crystal, symmetry, functional, calculated band gap E_g [eV]
AgLaSe₂, "P-42₁m, no. 113", HSE06, 1.91
PtLaSiN, "P4/nmm, no. 129", r²SCAN, 0.00